BEEF-vdW run on monoclinic WNb2C3 (Cm, #8) finished: mean density of states in a window of roughly ±0.2 eV centred on E_F = 0.645 states/eV per atom